PBE+D3(BJ) gives ZnSn3O4 (space group P4mm, No. 99) a V/N of 17.2 Å^3/atom. PET-OMAD-S (machine-learned potential) gives TaNbW2Se8 (space group Pm) a V/N of 19.8 Å^3/atom.